Computed values

Q: What does PBE give for the Na-Pd-Ga compound NaPdGa6 [P4/mmm]?
A: The DOS within ~0.2 eV of E_F is 0.326 states/eV per atom.